Calculated properties

r2SCAN predicts that the Ca_Al-S_N associate in 2H-aluminum nitride (q = 0) (remark: such values missed their lab check) has an initial-state N 1s core-level binding-energy shift relative to the perfect crystal, averaged over 3 atoms 2.6 Å from the defect center of -1.09 eV, an initial-state ΔBE(N 1s) vs. defect-free crystal (single atom at r = 3.8 Å from defect center) of 0.47 eV and an initial-state N 1s core-level binding-energy shift relative to the perfect crystal, averaged over 3 atoms 4.1 Å from the defect center of 0.15 eV.